Calculated properties

## low-density a-InGaZnO$_{4}$ (ρ = 4.75 g/cm³), O atom (bonded to 2 In and 2 Zn; 3.78 Å from the defect) at an O vacancy holding one H (charge -1; as H on metal; the missing O was bonded to 2 In, 1 Ga and 1 Zn; nearest metals Zn at 2.1 Å, Ga at 2.2 Å, In at 2.6 Å, Ga at 3.2 Å and In at 3.2 Å)
DFT-r2SCAN results
remark: such values missed their lab check; a learned potential made the glass; it may ionize in a larger cell; metals trap two of the electrons, and in HSE06 such forms are almost never as stable as charge +1; includes a lasting rearrangement of the glass
NQCC C_Q for ¹⁷O: 3.29 MHz
electric-field-gradient (EFG) asymmetry η: 0.64

## amorphous oxide of In and Zn in the atomic ratio 2:1, O atom (bonded to 3 In at 2.09 to 2.14 Å), pristine structure from quench run 1
DFT-r2SCAN results
remark: such values missed their lab check; a learned potential made the glass
NQCC C_Q for ¹⁷O: 4.06 MHz
electric-field-gradient (EFG) asymmetry η: 0.48

## amorphous indium gallium zinc oxide with an atomic ratio of In:Ga:Zn = 1:2:1, O atom (bonded to 3 Ga at 1.85 to 2.03 Å), pristine structure from quench run 1
LAK on r2SCAN geometries results
remark: such values missed their lab check; a learned potential made the glass
NQCC C_Q for ¹⁷O: 4.74 MHz

## amorphous indium gallium zinc oxide with an atomic ratio of In:Ga:Zn = 4:2:3, O atom (bonded to 2 In, 1 Ga and 1 Zn at 1.86 to 2.27 Å), pristine structure from quench run 1
HSE06 on r2SCAN geometries results
remark: such values missed their lab check; a learned potential made the glass
NQCC C_Q for ¹⁷O: 3.28 MHz